DFT results

DFT (LDA) predicts that 1T-titanium(IV) selenide (+0.8% biaxial strain in the (0001) plane) has a lowest zone-centre optic mode frequency (negative when imaginary) of 142.6 1/cm. PET-MAD-S 1.6 (machine-learned potential) gives Rb$_2$SnPbI$_6$ (space group P4/mmm) a lowest zone-centre optic mode frequency (negative when imaginary) of -30.42 1/cm. PET-OMat-S+D3(BJ) (machine-learned potential) gives BiSbSe$_3$ (space group C2/m) a lowest zone-centre optic mode frequency (negative when imaginary) of 45.57 1/cm. SevenNet-0 (machine-learned potential) predicts that h-BN-type magnesium monoxide (at 8 GPa) has a lowest zone-centre optic mode frequency (negative when imaginary) of 278.9 1/cm. DFT (r2SCAN) predicts that A15 V3Si (space group Pm-3n) (at 4 GPa) (remark: doubtful) has a lowest zone-centre optic mode frequency (negative when imaginary) of 95.09 1/cm. r2SCAN+rVV10 gives 1T-niobium(IV) selenide a lowest zone-centre optic mode frequency (negative when imaginary) of 151.1 1/cm. DFT (r2SCAN) predicts that hcp Au (space group P63/mmc) (+1.8% shear strain between [1-100] and [0001]) has a lowest zone-centre optic mode frequency (negative when imaginary) of 33.83 1/cm. DFT (PBEsol) predicts that Bi$_3$Sb (space group R3m) (+1.5% biaxial strain in the (0001) plane, other dimensions held) has a lowest zone-centre optic mode frequency (negative when imaginary) of 44.53 1/cm. PET-OMAD-S (machine-learned potential) predicts that open-framework Si (Si24) (space group Cmcm) has a lowest zone-centre optic mode frequency (negative when imaginary) of 54.57 1/cm. PET-OMat-S (machine-learned potential) predicts that HfZr$_2$TiSi$_4$ (space group Pm) has a lowest zone-centre optic mode frequency (negative when imaginary) of 98.11 1/cm. MACE-MPA-0+D3(BJ) (machine-learned potential) gives GeTi$_2$O$_6$ (space group C222) a lowest zone-centre optic mode frequency (negative when imaginary) of -67.83 1/cm. PBE+D3 gives GeSiC2 (space group R3m) a lowest zone-centre optic mode frequency (negative when imaginary) of 171.8 1/cm. PET-OMat-S (machine-learned potential) gives AuCl (aurous chloride) (space group P6$_3$/mmc) a lowest zone-centre optic mode frequency (negative when imaginary) of 13.32 1/cm. PET-MAD-S 1.6 (machine-learned potential) predicts that cubic perovskite strontium zirconium trioxide (at 6 GPa) has a lowest zone-centre optic mode frequency (negative when imaginary) of -60.84 1/cm. GFN1-xTB (tight binding) gives In2GaN3 (space group P-3m1) (+0.75% biaxial strain in the (10-10) plane) a lowest zone-centre optic mode frequency (negative when imaginary) of 90.89 1/cm. PET-OMAD-S (machine-learned potential) predicts that TiHfSi (space group P63/mmc) (+2.4% biaxial strain in the (0001) plane) has a lowest zone-centre optic mode frequency (negative when imaginary) of 103.3 1/cm.